Calculations on Ca on Al's site next to a vacancy of N in wurtzite AlN (space group P63mc) (charge +1, spin 1/2, about Cs symmetry, nucleus: N with 4 Al at 1.82 to 1.90 Å, 1.82 Å from the atom with the most spin, mean of 2 alike) with DFT-HSE06 yield a ¹⁴N Fermi contact hyperfine constant of 6.50 MHz, a dipolar hyperfine coupling T of ¹⁴N (A∥ = A_iso + 2T) of 1.67 MHz, a C_Q(¹⁴N) of 0.17 MHz, a η_Q of 0.86, a ∫(ρ↑ − ρ↓) dV over the atom's Voronoi cell of 0.033 electrons and a PAW-sphere s spin population of the atom of 0.003 electrons.

With DFT-HSE06, we obtain for Zn on B's site in BN (space group F-43m) (charge 0, spin 1/2, about C3v symmetry, nucleus: N with 4 B at 1.55 to 1.57 Å, 5.36 Å from the atom with the most spin, mean of 3 alike) a ¹⁴N Fermi contact hyperfine constant of 1.29 MHz, a dipolar hyperfine coupling T of ¹⁴N (A∥ = A_iso + 2T) of 0.81 MHz, a C_Q(¹⁴N) of -0.28 MHz, a η_Q of 0.06, a ∫(ρ↑ − ρ↓) dV over the atom's Voronoi cell of 0.012 electrons and a PAW-sphere s spin population of the atom of 0.001 electrons.

With r²SCAN on HSE06 geometries, we obtain for the Ti_Si–B_Si pair in beta-Si3N4 (space group P6_3/m, #176) (charge 0, spin 1/2, about Cs symmetry, nucleus: N with 1 B at 1.57 Å and 2 Si at 1.73 Å, 2.55 Å from the atom with the most spin, mean of 2 alike) (remark: in a test radical the isotropic part was over 25% off the all-electron value) a ¹⁴N Fermi contact hyperfine constant of 4.72 MHz and a dipolar hyperfine coupling T of ¹⁴N (A∥ = A_iso + 2T) of 2.46 MHz.

Calculations on the V_Ge–N_Ge pair in diamond-cubic Ge (at the measured lattice, charge 0, spin 1/2, about Cs symmetry, nucleus: N with 3 Ge at 1.94 to 1.95 Å, part of the defect, 4.35 Å from the atom with the most spin) with PBEsol on HSE06 geometries (remark: probably depends on the cell's size; sensitive to the k-mesh) yield a ¹⁴N Fermi contact hyperfine constant of 0.88 MHz, a dipolar hyperfine coupling T of ¹⁴N (A∥ = A_iso + 2T) of 0.15 MHz, a C_Q(¹⁴N) of -3.94 MHz and a ∫(ρ↑ − ρ↓) dV over the atom's Voronoi cell of 0.004 electrons.

Calculations on the Zr_La–N_O pair in hexagonal La2O3 (charge +3, spin 1/2, on the O site with 4 La at a mean 2.39 Å, about C1 symmetry, nucleus: N with 1 O at 1.36 Å, 1 Zr at 2.25 Å and 3 La at 2.57 to 3.26 Å, part of the defect and with the most spin) with DFT-HSE06 yield a ¹⁴N Fermi contact hyperfine constant of 23.7 MHz, a dipolar hyperfine coupling T of ¹⁴N (A∥ = A_iso + 2T) of 33.9 MHz, a C_Q(¹⁴N) of -6.60 MHz, a η_Q of 0.45, a ∫(ρ↑ − ρ↓) dV over the atom's Voronoi cell of 0.676 electrons and a PAW-sphere s spin population of the atom of 0.017 electrons.

With DD-PBE0 on HSE06 geometries, we obtain for the Mn_Si defect in sinoite (Si2N2O) (charge -1, spin 2, about C1 symmetry, nucleus: N with 2 Si at 1.67 Å and 1 Mn at 1.96 Å, 1.96 Å from the atom with the most spin) a ¹⁴N Fermi contact hyperfine constant of 3.61 MHz, a dipolar hyperfine coupling T of ¹⁴N (A∥ = A_iso + 2T) of 0.53 MHz, a C_Q(¹⁴N) of -1.46 MHz and a ∫(ρ↑ − ρ↓) dV over the atom's Voronoi cell of 0.070 electrons.

With DFT-HSE06, we obtain for the W_Ga defect in wurtzite GaN (space group P6_3mc, #186) (charge +2, spin 1/2, about Cs symmetry, nucleus: N with 1 W at 1.93 Å and 3 Ga at 2.01 to 2.03 Å, 1.93 Å from the atom with the most spin) a ¹⁴N Fermi contact hyperfine constant of -2.82 MHz, a dipolar hyperfine coupling T of ¹⁴N (A∥ = A_iso + 2T) of 2.32 MHz, a C_Q(¹⁴N) of 0.70 MHz, a η_Q of 0.46, a ∫(ρ↑ − ρ↓) dV over the atom's Voronoi cell of 0.046 electrons and a PAW-sphere s spin population of the atom of -0.001 electrons.

With PBEsol on HSE06 geometries, we obtain for N on O's site next to N on O's site in cubic Y2O3 (space group Ia-3) (charge -1, spin 1/2, about C2 symmetry, nucleus: N with 4 Y at 2.25 to 2.35 Å, part of the defect and with the most spin, mean of 2 alike) (remark: this charge is never the stable one) a ¹⁴N Fermi contact hyperfine constant of 13.7 MHz, a dipolar hyperfine coupling T of ¹⁴N (A∥ = A_iso + 2T) of 19.0 MHz, a C_Q(¹⁴N) of 3.27 MHz and a ∫(ρ↑ − ρ↓) dV over the atom's Voronoi cell of 0.437 electrons.

Calculations on Mg on Si's site next to N on C's site in 4H-SiC (space group P63mc) (4H polytype, charge +1, spin 1, on the hexagonal site of C and the quasi-cubic site of Si, about Cs symmetry, nucleus: N with 3 Si at 1.83 Å and 1 Mg at 2.04 Å, part of the defect, 3.48 Å from the atom with the most spin) with DD-PBE0 on HSE06 geometries yield a ¹⁴N Fermi contact hyperfine constant of -0.36 MHz, a dipolar hyperfine coupling T of ¹⁴N (A∥ = A_iso + 2T) of -0.14 MHz, a C_Q(¹⁴N) of -2.19 MHz and a ∫(ρ↑ − ρ↓) dV over the atom's Voronoi cell of 0.006 electrons.

With DD-PBE0 on HSE06 geometries, we obtain for N on O's site next to Nb on Hf's site in monoclinic HfO2 (space group P21/c) (charge -1, spin 1/2, on the O site with 4 Hf at a mean 2.20 Å, about C1 symmetry, nucleus: N with 1 Nb at 2.12 Å and 3 Hf at 2.12 to 2.17 Å, part of the defect, 2.12 Å from the atom with the most spin) a ¹⁴N Fermi contact hyperfine constant of -1.94 MHz, a dipolar hyperfine coupling T of ¹⁴N (A∥ = A_iso + 2T) of 1.35 MHz, a C_Q(¹⁴N) of -0.82 MHz and a ∫(ρ↑ − ρ↓) dV over the atom's Voronoi cell of 0.019 electrons.